Computed values

r2SCAN with HSE06 band edges predicts that the point defect O<sub>i</sub> in tetragonal MgF<sub>2</sub> (remark: a lower state may be missing; a charge may not be stable; an unsure finite-size correction; the carriers may be the host's own; the host's gap may be too narrow) has a transition level above valence band (+2/+1) of 0.17 eV and a transition level below conduction band (+2/+1) of 9.30 eV.
HISS predicts that S on O's site in monoclinic HfO2 (P21/c) (on the O site with 3 Hf neighbours at a mean 2.08 Å, net spin 1 μB at charge +1 and 0 μB at charge 0) (remark: it has rearranged away from the named sites; one charge is never the lowest (negative U); this method missed its lab check) has a transition level above valence band (+1/0) of 2.01 eV and a transition level below conduction band (+1/0) of 4.56 eV.
rev-vdW-DF2 predicts that Br_Se defect in a free-standing 1T-ZrSe<sub>2</sub> monolayer (remark: a shallow level, mostly set by the cell's size; depends on the cell's size; such values missed their lab check) has a transition level above valence band (+1/0) of 0.30 eV, a transition level below conduction band (+1/0) of 0.16 eV and a transition level relative to the vacuum level (+1/0) of -5.46 eV.
r2SCAN with HSE06 band edges gives the point defect Er<sub>La</sub> in A-La<sub>2</sub>O<sub>3</sub> (remark: r2SCAN misplaces the host's 4f levels; the carriers may be the host's own; a charge may not be stable; the host's gap may be too narrow; the carriers probably lie mostly on the host's atoms) a transition level above valence band (+2/0) of 0.84 eV and a transition level below conduction band (+2/0) of 4.44 eV.
DFT (r2SCAN) predicts that the (Ge<sub>Ga</sub>–H<sub>i</sub>) defect complex in β-Ga<sub>2</sub>O<sub>3</sub> (energetically preferred configuration in each charge state) (remark: the pair may not be bound; not checked against measurements) has a transition level above valence band (+2/0) of 2.83 eV, a pressure coefficient of the transition level's height above the valence band (+2/0) of 6 meV/GPa and a pressure coefficient of the transition level's depth below the conduction band (+2/0) of 39 meV/GPa.
hybrid DFT (HSE06) predicts that the point defect Ga<sub>Li</sub> in ferroelectric LiNbO<sub>3</sub> (R3c) (remark: the host's gap is unsure) has a transition level above valence band (+2/+1) of 4.59 eV and a transition level below conduction band (+2/+1) of 0.64 eV.
rev-vdW-DF2 gives Sb on W's site in free-standing monolayer 2H-WSe2 (remark: such values missed their lab check) a transition level above valence band (-1/-2) of 1.97 eV, a transition level below conduction band (-1/-2) of -0.37 eV and a transition level relative to the vacuum level (-1/-2) of -3.34 eV.
hybrid DFT (HSE06) predicts that O_i in amorphous InGaZnO<sub>4</sub> (site forming a peroxide in charge state 0, one O bonded to Ga (1.88 Å) and Zn (1.98 Å), the other to Zn (2.02 Å) and In (2.45 Å)) (remark: a learned potential made the glass; not checked against measurements, and a related check on crystals missed; one site in one model; includes a lasting rearrangement of the glass) has a transition level above valence band (0/-2) of 1.39 eV.
DD-r2SCAN predicts that a vacancy of Si next to a vacancy of Si in 4H-SiC (P63mc) (on the quasi-cubic site of Si and the quasi-cubic site of Si, net spin 3 μB at charge -1 and 4 μB at charge -2) (remark: the same atoms are lower as another defect; the spin is unsure; the pair isn't bound at some charges) has a transition level above valence band (-1/-2) of 1.83 eV and a transition level below conduction band (-1/-2) of 1.67 eV.
DFT (r2SCAN) predicts that the point defect Ta<sub>Si</sub> in β-Si<sub>3</sub>N<sub>4</sub> (μ<sub>tot</sub>(q = -2) = 1 μB, μ<sub>tot</sub>(q = -3) = 0 μB) (remark: this method missed its lab check) has a transition level above valence band (-2/-3) of 4.73 eV and a transition level below conduction band (-2/-3) of 0.26 eV.
hybrid DFT (HSE06) gives the point defect Ba<sub>Al</sub> in AlN (remark: the host's gap may be too narrow; not checked against measurements) a transition level above valence band (+2/+1) of 0.49 eV, a transition level below conduction band (+2/+1) of 5.11 eV, a transition level above valence band (+1/0) of 0.91 eV, a transition level below conduction band (+1/0) of 4.69 eV, a transition level above valence band (0/-1) of 1.53 eV and a transition level below conduction band (0/-1) of 4.07 eV.
r2SCAN+rVV10 with HSE06 band edges gives the point defect Cr<sub>i</sub> in hexagonal BN (remark: a lower state may be missing; less sure for a partly filled d or f shell; the host's gap may be too narrow) a transition level above valence band (+1/0) of 3.61 eV, a transition level below conduction band (+1/0) of 1.90 eV, a transition level above valence band (0/-1) of 5.26 eV and a transition level below conduction band (0/-1) of 0.25 eV.